Simulation summary

monoclinic C6H8CoO4 (space group #15)
functional: r²SCAN+rVV10
electron mass (at 5° from c): 43 m_e

tetragonal silver zinc pyrophosphate (Ag2ZnP2O7) (space group #136)
functional: r2SCAN
electron mass (in the ab plane): 0.47 m_e
electron mass (along c): 0.44 m_e

orthorhombic ZrP2Se7 (space group #70)
functional: r²SCAN+rVV10
electron mass (along c): 0.74 m_e
electron mass (along b): 1.8 m_e
electron mass (along a): 3.6 m_e

KCaAlH6 (space group P312)
functional: r2SCAN
electron mass (in the ab plane): 0.78 m_e
electron mass (along c): 0.37 m_e

monoclinic CaPuO2I (space group #11)
functional: r2SCAN
electron mass (along b): 2.0 m_e

monoclinic TlCaVO4 (space group #11)
functional: r²SCAN+rVV10
electron mass (at 15° from a): 3.5 m_e
electron mass (along b): 3.6 m_e
electron mass (at 15° from the normal to the ab plane): 7.7 m_e

rhombohedral ordered SnSe1.5S0.5 (space group #166)
functional: r²SCAN+rVV10
electron mass (in the ab plane): 0.32 m_e
electron mass (along c): 0.51 m_e

tetragonal Y2NpO6 (space group #136)
functional: r2SCAN
electron mass (in the ab plane): 7.7 m_e
electron mass (along c): 3.3 m_e